DFT results

With GGA-PBEsol, we obtain for Ga3Al5P6As2 (space group Pm) a theoretical widest gap near the Fermi level of 1.228 eV and a theoretical gap between filled and empty levels of 1.228 eV.